Simulation summary

With DD-PBE0 on HSE06 geometries, we obtain for a defect pair of the oxygen vacancy and silicon replacing hafnium in monoclinic HfO2 (P21/c) (charge -1, spin 1/2, on the O site with 3 Hf at a mean 2.08 Å, about C1 symmetry, nucleus: O with 1 Si at 1.70 Å and 2 Hf at 2.08 to 2.19 Å, 1.7 Å from the atom with the most spin) a ¹⁷O A_iso of -29.0 MHz, an A_dip(¹⁷O) (A∥ = A_iso + 2A_dip) of -6.39 MHz, a nuclear quadrupole coupling constant of ¹⁷O of -3.02 MHz and a net unpaired spin inside the atomic Voronoi polyhedron of 0.041 electrons.

With r2SCAN on HSE06 geometries, we obtain for technetium replacing silicon in quartz (SiO2) (P3221) (charge +2, spin 1/2, about C2 symmetry, nucleus: O with 1 Si at 1.74 Å and 1 Tc at 1.74 Å, 1.74 Å from the atom with the most spin, mean of 2 alike) (remark: in a test radical the isotropic part was over 25% off the all-electron value) a ¹⁷O A_iso of -13.6 MHz and an A_dip(¹⁷O) (A∥ = A_iso + 2A_dip) of -19.7 MHz.